DFT results

DFT (r2SCAN) predicts that the (110) face of potassium arsenide KAs<sub>2</sub> (space group C2/m, #12) (thickness t = 13.7 Å) has an ionization energy of 4.0 eV.

DFT-PBEsol gives the (001) face of strontium platinum hydride SrPtH<sub>4</sub> (space group Immm, #71) (thickness t = 10.5 Å) an ionization energy of 5.9 eV.

hybrid DFT (HSE06) predicts that the (100) face of titanium vanadium oxide TiVO<sub>4</sub> (space group Pmma, #51) (thickness t = 5.7 Å) has an ionization energy of 5.7 eV.

DFT-PBEsol gives a (001)-oriented scheelite-type ReNaO<sub>4</sub> surface (thickness t = 11.5 Å) an ionization energy of 8.0 eV.

DFT (r2SCAN) predicts that a (100)-oriented Ga<sub>3</sub>NP<sub>2</sub> surface (space group I-4m2, #119) (thickness t = 3.6 Å) has an ionization energy of 5.3 eV.

DFT (r2SCAN) predicts that a (11-20)-oriented ordered Cd<sub>0.5</sub>Zn<sub>0.5</sub>Se surface (space group R3m, #160) (thickness t = 6.2 Å) has an ionization energy of 5.9 eV.

hybrid DFT (HSE06) predicts that a (101)-oriented Li<sub>6</sub>S<sub>2</sub>Se surface (space group I4/mmm, #139) (thickness t = 4.0 Å) has an ionization energy of 5.5 eV.

DFT-PBEsol predicts that the (010) surface of CuAl2Se3I (space group Cm) (9.7 Å film) has an ionization energy of 5.1 eV.

hybrid DFT (HSE06) predicts that the (001) surface of CsO3 (space group P21/c) (7.7 Å film) has an ionization energy of 4.6 eV.

hybrid DFT (HSE06) predicts that the (010) surface of monoclinic Cd3SSeTe (space group Cc) (7.5 Å slab) has an ionization energy of 6.1 eV.

MS1 gives a (110)-oriented MgCN<sub>2</sub> surface (space group I-42d, #122) (thickness t = 6.3 Å) an ionization energy of 6.6 eV.

SCAN+rVV10 gives a (001) slab of GeO<sub>2</sub> (thickness ~10 Å, Te replacing the outermost O atoms) an ionization energy of 5.7 eV.

HISS predicts that a (100) slab of barium zinc titanium selenide BaZnTiSe<sub>4</sub> (film thickness ~12 Å, plane indexed on the ordered lattice, Te replacing the outermost Se atoms) has an ionization energy of 6.4 eV.

DFT (r2SCAN) predicts that the (0001) face of indium tin bromide InSnBr<sub>3</sub> (space group R-3, #148) (thickness t = 14.2 Å) has an ionization energy of 5.3 eV.

WC gives the (110) surface of K2GeF6 (space group Fm-3m) (8.7 Å film) an ionization energy of 8.3 eV.

DFT (LDA) gives a sheet of As2SSe2 (space group R-3m) (1 layer) an ionization energy of 5.5 eV.

rVV10 gives a 2D slab of hafnium tin sulfide HfSnS<sub>4</sub> (space group C2/c, #15) (thickness of 2 layers) an ionization energy of 6.8 eV.

rVV10 predicts that a 2D slab of zirconium tin sulfide ZrSn<sub>4</sub>S<sub>10</sub> (space group C2/m, #12) (thickness of 2 layers) has an ionization energy of 6.8 eV.

BEEF-vdW predicts that a sheet of InBr3 (space group C2/m) (2 layers) has an ionization energy of 7.6 eV.

r²SCAN+D3(BJ)-ATM predicts that O substituting for S in a sheet of Mo2SSe2Te (1 in 6) (remark: doubtful) has an ionization energy of 5.5 eV.

DFT (r2SCAN) predicts that the (010) surface of Cs2PbZn2S4 (space group C2/m) (6.1 Å film) has an ionization energy of 3.2 eV.

HISS predicts that the (001) surface of low-temperature orthorhombic NaCN (space group Pmmn) (9.7 Å film) has an ionization energy of 8.8 eV.

HISS predicts that the (11-20) surface of Mg2PbS3 (space group P-3m1) (3.8 Å film) has an ionization energy of 6.5 eV.

r²SCAN+rVV10 gives the (010) face of magnesium silver indium selenide Mg<sub>2</sub>AgInSe<sub>4</sub> (space group Cm, #8) (thickness t = 8.5 Å) an ionization energy of 5.8 eV.